{"compound": "Tl3Ga3SSe5", "space_group": "Cm, monoclinic", "method": "r2SCAN+D3(BJ)", "mean electron effective mass [m_e]": 0.10}
{"compound": "CsKNa2S2", "space_group": "P4mm, tetragonal", "method": "mBJ", "mean electron effective mass [m_e]": 0.42}
{"compound": "TlNaCdSnS4", "space_group": "I-4, tetragonal", "method": "DFT (PBEsol)", "mean electron effective mass [m_e]": 0.52}
{"compound": "RbNaMgO2", "space_group": "C2/c, monoclinic", "method": "r2SCAN+D3(BJ)", "mean electron effective mass [m_e]": 0.37}
{"compound": "LiAg2SbS4", "space_group": "I-4, tetragonal", "method": "DFT (PBEsol)", "mean electron effective mass [m_e]": 0.17}
{"compound": "Rb4Au4SeS3", "space_group": "Imm2, orthorhombic", "method": "DFT (PBEsol)", "mean electron effective mass [m_e]": 0.39}
{"compound": "BeZnPbTe3", "space_group": "Cc, monoclinic", "method": "SCAN+rVV10", "mean electron effective mass [m_e]": 0.36}
{"compound": "CaCd2Zn2S5", "space_group": "R3m, rhombohedral", "method": "DFT-LDA", "mean electron effective mass [m_e]": 0.15}
{"compound": "Y2O2Te", "space_group": "P-3m1, trigonal", "method": "r2SCAN meta-GGA", "mean electron effective mass [m_e]": 0.63}
{"compound": "In2AlGaTe2Se2", "space_group": "P1", "method": "MS0", "mean electron effective mass [m_e]": 0.27}
{"compound": "CdZn2SeTeS", "space_group": "Cm", "method": "HSE06 hybrid DFT", "mean electron effective mass [m_e]": 0.14}
{"compound": "NaTlS", "space_group": "P3m1, trigonal", "method": "PBEsol+D3(BJ)", "mean electron effective mass [m_e]": 0.38}
{"compound": "SrAgRhH6", "space_group": "F-43m, cubic", "method": "optB88-vdW", "mean electron effective mass [m_e]": 0.59}
{"compound": "Mg2GeZnO4", "space_group": "Pmm2, orthorhombic", "method": "optB88-vdW", "mean electron effective mass [m_e]": 0.40}
{"compound": "BSi2P", "space_group": "I-42d, tetragonal", "method": "DFT-LDA", "remark": "doubtful: the gap is so narrow that the bands may be inverted", "mean electron effective mass [m_e]": 0.30}
{"compound": "MgZn3Se2Te2", "space_group": "Pm, monoclinic", "method": "AM05", "mean electron effective mass [m_e]": 0.12}